hexagonal GaInO3 (space group P63/mmc, no. 194); PET-OMat-S (machine-learned potential); Hill shear modulus: 72.64 GPa; Young's modulus (Voigt–Reuss–Hill average): 190.1 GPa; C11: 256.0 GPa; C12: 132.2 GPa; C13: 116.8 GPa; C33: 249.0 GPa
rhombohedral CaFe4O8Zn (space group R3m, no. 160); SevenNet-0 (machine-learned potential); Hill shear modulus: 52.44 GPa; Young's modulus (Voigt–Reuss–Hill average): 139.2 GPa; C11: 217.5 GPa; C12: 105.1 GPa; C13: 86.71 GPa; C33: 218.7 GPa